DFT results

monoclinic AlGaN4Y2 in #10 by GGA-PBEsol → length of lattice vector a 5.425 angstrom, lattice constant b 3.236 angstrom, c 5.606 angstrom
B20 cobalt monosilicide in #198 by GGA-PBE → length of lattice vector a 4.430 angstrom, density ρ 6.646 g/cc, avg. NN distance rNN 2.316 angstrom, mean interatomic distance between silicon and its 13 nearest neighbouring atoms 2.544 angstrom; vs measured: a = 4.447 Å (FeSi type (B20), X-ray diffraction), density 6.592 g/cm³ (FeSi type, X-ray)